DFT results

LaAlTaNbO8 (No. 3) / HSE06 hybrid DFT (remark: doubtful: the cell and its end members may not have kept one structure) / energy of mixing from LaAlTa2O8 and LaAlNb2O8 in the P2 structure -2.389 meV/atom